Calculated properties

According to DFT-LDA, a sheet of In2SeS has an electron affinity of 4.69 eV.
At the PBE0 level, Ge$_{3}$Si [No. 186] (+4.5% shear strain between [0001] and [1-100]) shows a computed smallest valence-to-conduction band gap at the same k-point of 1.381 eV.
According to GGA-PBEsol, In2AsSb [P3m1] (at 3 GPa) (remark: without LO-TO splitting) has a maximum zone-center phonon frequency (no LO-TO splitting) of 220 cm⁻¹.
According to GGA-PBE, K2MnPI [Ima2] (+1% biaxial strain in the (100) plane) (remark: not the ground state) has a maximum spin magnetic moment on a single atom of 3.967 Bohr magnetons, an E$_{strain}$ of 0.702 meV atom⁻¹ and an avg. in-plane stress (+ = tension) of 0.318 GPa.
According to GGA-PBE, indium gallium aluminum antimonide (In$_{3}$Ga$_{3}$AlSb$_{7}$) [No. 160] (-3% uniaxial strain along [0001], other dimensions held) has an E$_{strain}$ of 8.060 meV atom⁻¹ and a stress along the uniaxial loading direction (positive for tension) of -2.606 GPa.
According to PBE+D3(BJ), orthorhombic Au1 I1 Te2 [Pmma] ((010) plane strained biaxially by +1.5%) has an E$_{strain}$ of 2.688 meV atom⁻¹ and an avg. in-plane stress (+ = tension) of 0.932 GPa.
According to GGA-PBEsol, a 2D sheet of WMo$_{2}$S$_{4}$TeSe (+1.5% biaxial strain in its plane) has an average nearest-neighbor distance ⟨d$_{NN}$⟩ of 2.444 Å, a vertical height h between the lowest and highest atoms of 3.660 Å, a shortest center-to-vertex distance in the Mo coordination polyhedron of 2.387 Å and a maximum first-shell bond length around molybdenum of 2.715 Å.
According to rev-vdW-DF2, hafnium titanium niobium nitride (HfTiNb$_{2}$N$_{4}$) [No. 10] (+1% uniaxial strain along [001]) has a cell volume per atom of 10.7 Å^3/atom.
At the GGA-PBE level, the Co-Pt-Ni compound Co$_{2}$PtNi$_{5}$ [No. 123] shows a D(E) averaged from about 0.2 eV below to about 0.2 eV above E$_{F}$ of 1.443 states/eV per atom, a DOS spin polarization near E$_{F}$ of -76.71 % and a maximum spin magnetic moment on a single atom of 1.706 Bohr magnetons.
According to rev-vdW-DF2, Pt2SSeTe2 [Pm] (-1% biaxial strain in the (001) plane) has a cell volume per atom of 21.6 Å^3/atom.
According to GGA-PBE, oP10-iron tetraboride (+1.5% biaxial strain in the (010) plane) has a D(E) averaged from about 0.2 eV below to about 0.2 eV above E$_{F}$ of 0.312 states/eV per atom.
According to GGA-PBEsol, copper nickel oxide (CuNi$_{2}$O$_{4}$) [No. 227] has a magnetic moment of 0.11 μB per atom.